Calculated properties

| Formula | Method | Remark | Thermochemical reaction threshold ΔE(0 K) [eV] |
|---|---|---|---|
| electron-induced loss of a singly charged hydrogen cation from gas-phase BH3(NH3) leaving neutral BH2(NH3) and 2 free electrons | PBE0-D3(BJ)//ωB97X-D3(BJ) | not checked against measurements | 17.79 |
| reaction RhH(PF3)(g) + e⁻ → Rh(PF3)⁻(g) + H(g) | B2GP-PLYP-D3(BJ)//ωB97X-D3(BJ) | not checked against measurements | 1.03 |